First-principles data

With MACE-MPA-0+D3(BJ) (machine-learned potential), we obtain for Ba2LaTaO6 (C2/m, No. 12) a formation energy of -3.33 eV atom⁻¹.
With WC, we obtain for CuFe2O4 (copper(II) ferrite) (Fd-3m, No. 227) (remark: doubtful: it includes the strain energy of another functional's geometry) a formation energy of -1.21 eV atom⁻¹. As measured, CuFe2O4 (phase not stated) has a formation enthalpy of -230.69 kcal/mol (single crystal, 298 K).
Calculations on TiTaO4 (Pmn21) with SCAN (remark: doubtful: it includes the strain energy of another functional's geometry) yield a formation energy of -3.14 eV atom⁻¹.
With LAK, we obtain for YLi2B2C (I4/mmm, No. 139) (remark: doubtful: it includes the strain energy of another functional's geometry) a formation energy of -0.20 eV atom⁻¹.
With GGA-PBEsol, we obtain for MnAl3O6 (R3, No. 146) a formation energy of -2.69 eV atom⁻¹.
With PW91, we obtain for 6H-SiC (P63mc) (started as P63mc (form 2)) (remark: doubtful: it includes the strain energy of another functional's geometry) a formation energy of -0.28 eV atom⁻¹. In the lab, it shows a formation enthalpy of -0.338 eV/atom (6H, 298 K).
With GGA-PBE, we obtain for MgY2Te4 (P-6m2) a formation energy of -1.02 eV atom⁻¹.
With MACE-MPA-0 (machine-learned potential), we obtain for Pt2NI (P-4m2, No. 115) a formation energy of 0.50 eV atom⁻¹.
Calculations on WMoO6 (P4cc) with GGA-PBEsol yield a formation energy of -2.11 eV atom⁻¹.
With WC, we obtain for a sheet of Zr3SnS8 (remark: doubtful: it includes the strain energy of another functional's geometry) a formation energy of -1.24 eV atom⁻¹.
Calculations on ScBiAl2O6 (P-3m1, No. 164) with GGA-PBE yield a formation energy of -2.55 eV atom⁻¹.
With MACE-MPA-0 (machine-learned potential), we obtain for ZnSiN2 (zinc silicon nitride) (P-6m2, No. 187) (remark: doubtful: it includes the strain energy of another functional's geometry) a formation energy of 0.31 eV atom⁻¹.
With GGA-PBE, we obtain for LaY4N5 (R-3m, No. 166) a formation energy of -1.62 eV atom⁻¹.
Calculations on Al2AsSb (R3m) with SevenNet-l3i5 (machine-learned potential) yield a formation energy of -0.30 eV atom⁻¹.
With r²SCAN, we obtain for WReS6 (P4/mmm, No. 123) (remark: doubtful: it includes the strain energy of another functional's geometry) a formation energy of 0.16 eV atom⁻¹.
Calculations on BiNbSe2Te2 (P-6m2, No. 187) with PBE+D3(BJ) yield a formation energy of -0.35 eV atom⁻¹.
Calculations on PbTiSb2 (R3m) with r²SCAN (remark: doubtful: it includes the strain energy of another functional's geometry) yield a formation energy of 0.05 eV atom⁻¹.
Calculations on PdS2 (P-3m1) with GGA-PBE (remark: doubtful: it includes the strain energy of another functional's geometry) yield a formation energy of -0.18 eV atom⁻¹. Measurements on PdS2 (Pbca) find a formation enthalpy of -81.2 kJ/mol (298 K).
Calculations on BaCaSn2O6 (Amm2, No. 38) with TPSS yield a formation energy of -2.24 eV atom⁻¹.
Calculations on Cs2ClBr (P4mm, No. 99) with GGA-PBE yield a formation energy of -1.91 eV atom⁻¹.
With GGA-PBEsol, we obtain for Ti3IrSi4 (Pm, No. 6) a formation energy of -0.71 eV atom⁻¹.
With LDA, we obtain for Al3B5N8 (P3m1, No. 156) (remark: doubtful: it includes the strain energy of another functional's geometry) a formation energy of -0.84 eV atom⁻¹.
Calculations on SnPtSe4 (P2/m, No. 10) with PET-MAD-S 1.6 (machine-learned potential) (remark: doubtful: it includes the strain energy of another functional's geometry) yield a formation energy of -0.41 eV atom⁻¹.
With GGA-PBE, we obtain for SmFe4Al8 (I4/mmm, No. 139) a formation energy of -0.42 eV atom⁻¹.
With SevenNet-0 (machine-learned potential), we obtain for Ag6GaBi (Pmm2) a formation energy of 0.07 eV atom⁻¹.
With GGA-PBEsol, we obtain for Cd2Mg3S3Se2 (R3m) a formation energy of -1.03 eV atom⁻¹.
Calculations on W2Mo2S7Se (P3m1, No. 156) with PBE+D3(BJ) yield a formation energy of -0.92 eV atom⁻¹.
Calculations on Ge2ZrTiO6 (Amm2, No. 38) with r²SCAN yield a formation energy of -2.45 eV atom⁻¹.
With TPSS, we obtain for AuBe (Pm-3m) a formation energy of -0.13 eV atom⁻¹.
With MACE-MPA-0 (machine-learned potential), we obtain for NbCrGe (P-62m) a formation energy of -0.28 eV atom⁻¹.
Calculations on Ca3PI3 (Pm-3m) with PET-MAD-S 1.6 (machine-learned potential) yield a formation energy of -1.73 eV atom⁻¹.
Calculations on Ba2PbSnO6 (P4/mmm) with LDA (remark: doubtful: it includes the strain energy of another functional's geometry) yield a formation energy of -2.28 eV atom⁻¹.